Simulation summary

Task: estimate the HSE06 result for ordered ZnTe0.25Se0.625S0.125 (P3m1).
Answer: theoretical least direct gap 1.30 eV and theoretical band gap with spin-orbit coupling 0.99 eV

Task: estimate the r2SCAN result for the (114) surface of LiAu7 (I4/mmm).
Answer: work function 4.91 eV

Task: estimate the r2SCAN result for V36Au12C25 (C2/m).
Answer: magnetic moment 0.00 μB/atom

Q: What does r2SCAN give for La2SiO4Te (Pbcm)?
A: The density is 6.12 g/cm³, the energy above competing phases is -30 meV/atom and the cohesive energy is 6.51 eV/atom.

Task: estimate the r²SCAN+rVV10 result for ordered CdSe0.2S0.8 (R3m).
Answer: density 4.98 g/cm³, energy above competing phases 7 meV/atom and cohesive energy 2.93 eV/atom

Q: What does a learned potential, on slabs that it relaxed and DFT didn't give for PtSiS (P2_13)?
A: The mean surface energy of the equilibrium shape, from slabs that a learned potential relaxed and DFT didn't is 1.76 J/m², the share of the equilibrium shape on its main form of face, from slabs that a learned potential relaxed and DFT didn't is 44 %, the flatness of the equilibrium shape, from slabs that a learned potential relaxed and DFT didn't is 1, the elongation of the equilibrium shape, from slabs that a learned potential relaxed and DFT didn't is 1 and the sphericity of the equilibrium shape, from slabs that a learned potential relaxed and DFT didn't is 0.95.

Task: estimate the r2SCAN result for a (20-21) slab of ordered Ta0.5Nb0.5N (P6_3mc).
Answer: surface energy 2.68 J/m2

Task: estimate the r²SCAN+rVV10 result for ReAl2Si (P4_2/mnm).
Answer: magnetic moment 0.00 μB/atom

Task: estimate the HSE06 result for Pb2HfO4 (P42/mbc).
Answer: theoretical band gap 3.22 eV

Task: estimate the r²SCAN+U result for Ca6Ti5O14H3(OH) (Pm) (no spin).
Answer: volume 11.3 Å³/atom

Task: estimate the r2SCAN result for NaMoO3 (Pnma).
Answer: magnetic moment 0.00 μB/atom

Task: estimate the HSE06 result for Li3Sb(OH)6Cl2 (C2).
Answer: theoretical least direct gap 5.83 eV

Task: estimate the r²SCAN+rVV10 result for Ag2HgSnTe2S2 (C2).
Answer: magnetic moment 0.00 μB/atom

Q: What does HSE06 give for CdTi4(AsO4)6 (P2_1/c)?
A: The theoretical band gap is 4.19 eV.

Task: estimate the r²SCAN+rVV10 result for Y3O4 (P-3m1).
Answer: formation energy -3.52 eV/atom

Task: estimate the G0W0 with spin-orbit coupling result for K5TlBi4S10 (R-3m).
Answer: theoretical band gap 1.83 eV

Q: What does r²SCAN+D4 give for Ag7C32AsN24 (Cm) (no spin)?
A: The volume is 15.2 Å³/atom.

Q: What does r2SCAN give for CaTi8O6 (P2/m)?
A: The volume is 12.8 Å³/atom.

Q: What does HSE06 give for ScInO3 (Ibca)?
A: The theoretical band gap is 4.01 eV.

Q: What does r²SCAN+D4 give for gallium telluride (GaTe) (Cmc2_1)?
A: The density is 5.30 g/cm³ and the energy above competing phases is -88 meV/atom.
When GaTe (monoclinic, C2/m) is measured, the density is 5.44 g/cm³.

Q: What does r²SCAN+rVV10 give for Hg3CrO6 (R3m)?
A: The volume is 15.1 Å³/atom.

Q: What does r²SCAN+U+rVV10 give for a (010) slab of CuTcO4 (Cmcm)?
A: The surface energy is 0.38 J/m2.

Q: What does r2SCAN give for a (10-11) slab of ordered CoSb2.25As0.75 (R-3)?
A: The adsorption energy of whole H2 in r2SCAN is -0.46 eV.

Q: What does r2SCAN give for a (010) slab of Ta20C19 (C2/m)?
A: The surface energy is 1.68 J/m2.